Simulation summary

Task: estimate the B3LYP-D4/C-PCM with 12 explicit outer waters result for aqueous [Y(C2H4NO2)2(H2O)4]⁺ (dodecahedral, singlet, ligand bound by 2 amine N and 2 carboxyl O; ligand, in any protonation state: glycinate).
Answer: mean length of the Y–O bonds to the ligand's carboxyl donors 2.333 Å, average Y–N(amino) bond distance 2.529 Å, average Y–OH₂ bond length 2.424 Å, number of H-bonds donated by the solute to the outer waters 9 and number of hydrogen bonds accepted from outer-sphere water molecules 7